Calculated properties

Compound & Symmetry & Case & Functional & Remark & Result \\
\hline
zinc oxide & - & nitrogen–copper complex (N$_\text{O}$–Cu$_\text{Zn}$), charge +3, spin 1/2, about Cs symmetry, nucleus: O with 4 Zn at 1.90 to 2.02 Å, 3.02 Å from the atom with the most spin, mean of 2 alike & DD-PBE0 on HSE06 geometries & may be spin-contaminated & ¹⁷O A$_{iso}$ -0.93 MHz; axial component of the ¹⁷O hyperfine tensor, (A∥ − A$_{iso}$)/2 -1.43 MHz; eQV_zz/h at the ¹⁷O nucleus -1.66 MHz; Voronoi spin population of the atom 0.007 electrons \\
monoclinic hafnium oxide & P2$_1$/c & titanium–silicon complex (Ti$_\text{Hf}$–Si$_\text{Hf}$), charge +1, spin 1/2, about C1 symmetry, nucleus: O with 3 Hf at 2.04 to 2.14 Å, 4.8 Å from the atom with the most spin & PBEsol on HSE06 geometries & a lower, rearranged state exists & ¹⁷O A$_{iso}$ -4.28 MHz; axial component of the ¹⁷O hyperfine tensor, (A∥ − A$_{iso}$)/2 -6.48 MHz; eQV_zz/h at the ¹⁷O nucleus 0.40 MHz; Voronoi spin population of the atom 0.041 electrons \\
HZO & Pc & tungsten–carbon complex (W$_\text{Hf}$–C$_\text{O}$), polar orthorhombic phase, Hf and Zr in alternate (001) planes, charge -1, spin 1/2, on the O site with 1 Hf and 2 Zr at a mean 2.11 Å, about C1 symmetry, nucleus: O with 1 W at 2.02 Å, 1 Zr at 2.15 Å and 1 Hf at 2.16 Å, 2.02 Å from the atom with the most spin & r2SCAN on HSE06 geometries & in a test radical the isotropic part was over 25% off the all-electron value & ¹⁷O A$_{iso}$ -4.54 MHz; axial component of the ¹⁷O hyperfine tensor, (A∥ − A$_{iso}$)/2 -4.72 MHz \\
monoclinic zirconia & - & iridium on the zirconium site, charge +3, spin 2, about C1 symmetry, nucleus: O with 1 Ir at 1.86 Å and 2 Zr at 2.20 to 2.26 Å, 1.86 Å from the atom with the most spin & PBEsol on HSE06 geometries & not a gapped ground state in this method & ¹⁷O A$_{iso}$ -3.19 MHz; axial component of the ¹⁷O hyperfine tensor, (A∥ − A$_{iso}$)/2 5.94 MHz; eQV_zz/h at the ¹⁷O nucleus -4.36 MHz; Voronoi spin population of the atom 0.309 electrons \\
α-quartz silica & P3$_2$21 & iridium interstitial, charge +2, spin 1/2, about C1 symmetry, nucleus: O with 2 Si at 1.62 to 1.64 Å, 2.78 Å from the atom with the most spin & DD-PBE0 on HSE06 geometries & - & ¹⁷O A$_{iso}$ -13.1 MHz; axial component of the ¹⁷O hyperfine tensor, (A∥ − A$_{iso}$)/2 -4.10 MHz; eQV_zz/h at the ¹⁷O nucleus -5.45 MHz; Voronoi spin population of the atom 0.028 electrons \\
α-alumina & R$\bar{3}$c & mercury on the aluminum site, charge +2, spin 1/2, about C1 symmetry, nucleus: O with 3 Al at 1.87 to 2.04 Å and 1 Hg at 2.18 Å, with the most spin & r2SCAN on HSE06 geometries & in a test radical the isotropic part was over 25% off the all-electron value & ¹⁷O A$_{iso}$ -54.2 MHz; axial component of the ¹⁷O hyperfine tensor, (A∥ − A$_{iso}$)/2 -49.9 MHz \\
hexagonal La2O3 & P-3m1 & Si on La's site next to interstitial O, charge +2, spin 1/2, about Cs symmetry, nucleus: O with 1 O at 1.32 Å and 2 La at 2.59 Å, part of the defect and with the most spin & HSE & - & ¹⁷O A$_{iso}$ -46.6 MHz; axial component of the ¹⁷O hyperfine tensor, (A∥ − A$_{iso}$)/2 -98.4 MHz; eQV_zz/h at the ¹⁷O nucleus 16.5 MHz; electric field gradient asymmetry parameter 0.71; Voronoi spin population of the atom 0.556 electrons; s-orbital spin population in the atom's PAW sphere 0.009 electrons \\
beta-gallium oxide & - & lithium–beryllium complex (Li$_\text{i}$–Be$_\text{Ga}$), charge +1, spin 1/2, on the Ga site with 4 O at a mean 1.84 Å, about Cs symmetry, nucleus: O with 1 Li at 1.97 Å and 2 Ga at 2.07 to 2.08 Å, with the most spin & DD-PBE0 on HSE06 geometries & - & ¹⁷O A$_{iso}$ -47.8 MHz; axial component of the ¹⁷O hyperfine tensor, (A∥ − A$_{iso}$)/2 -128 MHz; eQV_zz/h at the ¹⁷O nucleus -15.1 MHz; Voronoi spin population of the atom 0.859 electrons \\